Calculated properties

Ti2ZrMoC4 [R3m]
functional: PBEsol
formation energy: -0.69 eV/atom

HfTaC2 [R-3m], neutral Ta-on-Hf antisite, 28-atom cell, from the pure elements
functional: PBEsol
formation enthalpy: 0.83 eV

Y3NiIn2Ga3 [P31m], Zn substituting for Ga, 1 in 9
functional: r²SCAN+SOC
density of states within about 0.4 eV of the Fermi energy: 0.354 states/eV per atom

monoclinic Pt₃Se₇TaTe [Pm], sheet, 2-layer
functional: LDA
calculated energy gap: 0.00 eV

trigonal CoO₆RaTe [P312], neutral Cu in an interstitial position (Cuᵢ), cell size N_atoms = 27
functional: rMGGAC
density of states within about 0.4 eV of the Fermi energy: 0.311 states/eV per atom
spin polarization P close to the Fermi level: -49.22 %
total spin moment per cell: 1.987 μB
maximum local spin moment: 0.534 μB

tetragonal Co₂RbSe₂(101) slab [I4/mmm], 7.4 Å thick film
functional: PBEsol
magnetic moment: 0.00 Bohr magnetons per atom

Ca2Nb2O7 [Fd-3m], Ag substituting for Ca, 1 in 8
functional: DD-RSH-CAM
calculated energy gap between occupied and unoccupied states: 2.765 eV
total spin moment per cell: 1 μB
maximum local spin moment: 0.485 μB

monoclinic Ir₈Y₃Zr [Cm], neutral Y vacancy defect (Vac_Y) (next to 12 Ir, 1 Y and 3 Zr), cell size N_atoms = 36
functional: MS-PBEl
remark: doubtful: the average over energy may be far from the value at the Fermi level itself, and can even change the other way
density of states within about 0.4 eV of the Fermi energy: 0.791 states/eV per atom

orthorhombic CdGeO₄Zn [Imma]
functional: LDA
calculated largest E_g near the Fermi energy: 0.662 eV
calculated energy gap between occupied and unoccupied states: 0.662 eV

tetragonal C₅Hf₄Nb(100) slab [I4/m], 3.6 Å thick film
functional: HSE06
calculated energy gap: 0.00 eV

orthorhombic N₄VW₃(100) slab [Imm2], 5.7 Å thick film
functional: PBEsol
calculated energy gap: 0.00 eV

trigonal N₂PU₂(101̄1) slab [P3̄m1], 5.8 Å thick film
functional: optPBE-vdW
remark: doubtful: it includes the strain energy of another functional's geometry
E_surf: 1.99 J m⁻²